Calculated properties

## Ba (Fm-3m, cubic), (111)-oriented surface, d_slab = 10.7 Å
DFT (LDA) results
surface energy γ: 0.39 J m-2

## Mn2Sb (P4/nmm, tetragonal), (100)-oriented surface, d_slab = 3.9 Å
PET-OMat-S (machine-learned potential) results
remark: not the ground state
surface energy γ: 1.00 J m-2

## hcp Cd (P6_3/mmc, hexagonal), (10-10)-oriented surface, d_slab = 12.7 Å
RPBE+D3 results
remark: doubtful: it includes the strain energy of another functional's geometry
surface energy γ: 0.48 J m-2
lab value: Cd (phase not stated): mean surface energy = 0.67 J/m² (573 K)

## PtSeTe (P3m1), (11-20) surface, 7.8 Å film
DFT-PBEsol results
surface energy γ: 1.00 J m-2

## WTaN2 (P-6m2, hexagonal), (11-20)-oriented surface, d_slab = 8.7 Å
PET-OMat-S (machine-learned potential) results
surface energy γ: 2.01 J m-2

## TiSiC2 (P3m1), (11-20) surface, 4.9 Å film
DFT-PBE results
remark: doubtful: it includes the strain energy of another functional's geometry
surface energy γ: 2.07 J m-2

## CrAlB3 (Cm), (010) surface, 7.3 Å film
DFT-PBE results
remark: doubtful: it includes the strain energy of another functional's geometry
surface energy γ: 2.41 J m-2

## thortveitite-type Cd2As2O7, (110)-oriented surface, d_slab = 16.4 Å
DFT-PBE results
remark: doubtful: it includes the strain energy of another functional's geometry
surface energy γ: 0.45 J m-2

## ordered In0.5Al0.5N (I-42d, tetragonal), (110)-oriented surface, d_slab = 8.3 Å
PET-OMAD-S (machine-learned potential) results
surface energy γ: 1.86 J m-2

## TaAs (I41md), (100) surface, 5.1 Å film
DFT-PBE results
remark: doubtful: it includes the strain energy of another functional's geometry
surface energy γ: 2.26 J m-2

## AlInPAs (R3m, rhombohedral), (11-20)-oriented surface, d_slab = 4.1 Å
DFT-PBE results
surface energy γ: 0.45 J m-2

## CdHgSe2 (P3m1), (11-20) surface, 4.4 Å film
DFT-PBE results
surface energy γ: 0.13 J m-2

## NbS (P-6m2, hexagonal), (11-20)-oriented surface, d_slab = 8.2 Å
optB88-vdW results
surface energy γ: 1.49 J m-2

## rutile SnO2, (110)-oriented surface, d_slab = 10.1 Å
DFT-PBEsol results
surface energy γ: 1.21 J m-2

## PdSeS (Pca2_1, orthorhombic), (010)-oriented surface, d_slab = 5.9 Å
DFT-PBEsol results
surface energy γ: 0.39 J m-2

## SrBi3 (Pm-3m), (111) surface, 5.8 Å film
vdW-DF-cx results
surface energy γ: 0.63 J m-2

## TiLa2MgO6 (P2_1/c, monoclinic), (010)-oriented surface, d_slab = 8.4 Å
DFT-PBEsol results
surface energy γ: 1.17 J m-2

## HfPbS3 (Pnma, orthorhombic), (010)-oriented surface, d_slab = 3.8 Å
DFT-PBE results
surface energy γ: 0.26 J m-2

## ordered ZnS0.75Se0.25 (Cm, monoclinic), (010)-oriented surface, d_slab = 9.8 Å
DFT (LDA) results
remark: doubtful: it includes the strain energy of another functional's geometry
surface energy γ: 0.66 J m-2

## ordered PdGe0.5Si0.5 (Pmn2_1, orthorhombic), (100)-oriented surface, d_slab = 7.0 Å
DFT-PBEsol results
remark: doubtful: it includes the strain energy of another functional's geometry
surface energy γ: 1.37 J m-2

## InGaAsSb (P3m1), (11-20) surface, 8.7 Å film
PET-OMAD-S (machine-learned potential) results
surface energy γ: 0.31 J m-2

## delafossite CuRhO2 (R-3m), (10-10) surface, 4.5 Å film
PW91 results
surface energy γ: 1.12 J m-2

## face-centered cubic Cu, (001)-oriented surface, d_slab = 5.4 Å
EAM (force field) results
surface energy γ: 1.29 J m-2
lab value: Cu (Fm-3m): mean surface energy = 1.67 J/m²

## body-centered cubic Au, (110)-oriented surface, d_slab = 11.5 Å
optB88-vdW results
surface energy γ: 1.31 J m-2
lab value: Au (fcc, Fm-3m): mean surface energy = 1.4 J/m²